First-principles data

r²SCAN run on Cd3S2Se in C2/m finished: average distance between Se and its 6 nearest neighbours = 2.815 Å
GGA-PBEsol run on Mg₃ZnSeS₃ in Amm2, no. 38 finished: average distance between Se and its 6 nearest neighbours = 2.642 Å